Computed values

shorted metal-ferroelectric-metal structure of Pca2_1 Hf0.5Zr0.5O2(001) with Ti-terminated TiN(111) as top and bottom electrodes, 8 cation planes thick, ordered alloy, rock-salt TiN strained to fit the film, abrupt single-domain model, polarization counted from cubic fluorite, with Nb in place of all the outermost cations and 1/2 O added for each outermost cation at its top interface, polarized away from the top interface, planes counted from the interface that the polarization points away from by r2SCAN+rVV10 (remark: not checked against measurements; the film became distorted at an interface) → average Bader charge of the cations in cation plane 7 2.54 e, average Bader charge of the cations in cation plane 8 1.98 e
short-circuited Pt(001)/BaTiO3(001)/Pt(001) capacitor with a tetragonal P4mm film, 17 cation planes thick, ending in TiO2, fcc Pt strained to fit the film, abrupt single-domain model, with Nb in place of all the outermost cations at its top interface, polarized toward the top interface, reached by spontaneous reversal from the opposite polarity, planes counted from the interface that the polarization points away from by r2SCAN+rVV10 (remark: not checked against measurements) → average Bader charge of the cations in cation plane 7 2.28 e, average Bader charge of the cations in cation plane 8 1.56 e, average Bader charge of the cations in cation plane 9 2.28 e, average Bader charge of the cations in cation plane 10 1.56 e, average Bader charge of the cations in cation plane 11 2.28 e, average Bader charge of the cations in cation plane 12 1.56 e
short-circuited Al(111)/wurtzite Al0.67Sc0.33N(0001)/Al(111) capacitor, 8 cation planes thick, ordered alloy with zigzag chains of the rarer cation, fcc Al strained to fit the film, abrupt single-domain model, polarized from bottom to top, with one N moved from the film's outermost layer into the electrode at the top interface, one per 55 Å², neutral cell, planes counted from the interface that the polarization points away from by r2SCAN+rVV10 (remark: not checked against measurements; an electrode reconstructed) → average Bader charge of the cations in cation plane 7 2.21 e, average Bader charge of the cations in cation plane 8 1.72 e
short-circuited Nb/o-Hf0.5Zr0.5O2/Nb heterostructure (polar Pca2_1 phase, all layers (001)-oriented), 8 cation planes thick, ordered alloy, bcc Nb strained to fit the film, abrupt single-domain model, polarization counted from cubic fluorite, planes counted from the interface that the polarization points away from by r2SCAN+rVV10 (remark: not checked against measurements) → average Bader charge of the cations in cation plane 7 2.66 e, average Bader charge of the cations in cation plane 8 2.15 e
zero-bias MIM junction of FE ZrO2(001) (Pca2_1) with Mo(110) on both sides, 8 cation planes thick, bcc Mo strained to fit the film, abrupt single-domain model, polarization counted from cubic fluorite, with 1/2 O removed and 1/2 F added for each outermost cation at its top interface, polarized toward the top interface, planes counted from the interface that the polarization points away from by r2SCAN+rVV10 (remark: not checked against measurements) → average Bader charge of the cations in cation plane 7 2.68 e, average Bader charge of the cations in cation plane 8 2.22 e
a shorted capacitor of wurtzite Al0.67Sc0.33N (0001) between Ti-ended TiN(111) electrodes, 8 cation planes thick, ordered alloy with zigzag chains of the rarer cation, rock-salt TiN strained to fit the film, single domain, with Mg in place of all the outermost cations at its top interface, polarized toward the top interface, planes counted from the interface that the polarization points away from by r2SCAN+rVV10 (remark: not checked against measurements; the electrode is strained by up to 5.6%; an interface reacted) → average Bader charge of the cations in cation plane 7 1.25 e, average Bader charge of the cations in cation plane 8 1.43 e